First-principles data

At the PBEsol level, Cr2TaNbO8 [Imm2] (remark: doubtful) shows an electron band mass of 1.01 mₑ.

At the PBEsol level, Y2AlGaO6 [R3] shows an electron band mass of 0.58 mₑ.

According to PBEsol, Sn3SiS4Se4 [P1] has an electron band mass of 0.28 mₑ.

At the rev-vdW-DF2 level, Tl2AlInSe4 [I-42m] shows an electron band mass of 0.36 mₑ.

At the LDA level, MoSeTe [P6_3mc] shows an electron band mass of 0.49 mₑ.

According to PBEsol, K2La2SiC3O12 [Pm] has an electron band mass of 1.00 mₑ.

According to mBJ, Zr2SiGeO8 [Pmmm] has an electron band mass of 0.60 mₑ.

According to r2SCAN+rVV10, a sheet of WMoSe4 [Pmma] (1 layer) (remark: doubtful) has an electron band mass of 0.51 mₑ.

According to r²SCAN, Na2LiCu3Cl6 [P31m] has an electron band mass of 0.36 mₑ.

According to PBEsol, ScInAlGaO6 [R3] has an electron band mass of 0.33 mₑ.

At the PBEsol level, InAl2P2As [P3m1] shows an electron band mass of 0.34 mₑ.

At the revPBE level, Zn2SO [P4/mmm] (remark: doubtful: the gap is so narrow that the bands may be inverted) shows an electron band mass of 0.24 mₑ.

According to RPBE, Co5ZnO8 [F-43m] has an electron band mass of 0.52 mₑ.

At the PBEsol level, LuScSi2O7 [C2] shows an electron band mass of 2.04 mₑ.

According to mBJ, GePbN2O [Cm] has an electron band mass of 0.37 mₑ.

At the PBE+D3(BJ) level, WMo3S8 [Pm] (remark: doubtful) shows an electron band mass of 0.61 mₑ.

At the LDA level, vacancy-ordered double perovskite Rb2PdCl6 [Fm-3m] shows an electron band mass of 0.51 mₑ.

At the r2SCAN+D4 level, AgBiPCl [R3m] (remark: doubtful) shows an electron band mass of 0.28 mₑ.

According to PBE, YInAl4N6 [Cm] has an electron band mass of 0.30 mₑ.

At the LDA level, V2MoO8 [P2] shows an electron band mass of 0.72 mₑ.

At the PBE+D3(BJ) level, BiSb3SSe5 [Cm] shows an electron band mass of 0.14 mₑ.

At the PBEsol level, ScZnAlO4 [R3m] shows an electron band mass of 0.31 mₑ.

At the PBEsol level, SnGeSi2O8 [P1] shows an electron band mass of 0.69 mₑ.

At the PBE level, Si9Ge3N16 [P1] shows an electron band mass of 0.53 mₑ.

At the PBEsol level, NaAg2Cu3Cl6 [P31m] shows an electron band mass of 0.25 mₑ.

According to r²SCAN, GaAl5Sb4As2 [Pm] has an electron band mass of 0.25 mₑ.

At the PBEsol+D3(BJ) level, a sheet of berndtite (SnS2) [P-3m1] (5 layers) shows an electron band mass of 0.37 mₑ.

At the RPBE level, Ga4Al4N2As5P [Cm] shows an electron band mass of 0.10 mₑ.

According to PBEsol, N-phase NaNbO3 has an electron band mass of 0.82 mₑ.

At the revPBE+D3(BJ) level, Mg3H2Cl4 [I4/mmm] shows an electron band mass of 0.38 mₑ.

At the PBE level, KLiBi2Al2Ta2O12 [I4mm] (remark: doubtful) shows an electron band mass of 0.44 mₑ.

At the PBE+D3(BJ) level, a sheet of Hg2GeO4 [Fddd] (1 layer) (remark: doubtful) shows an electron band mass of 0.62 mₑ.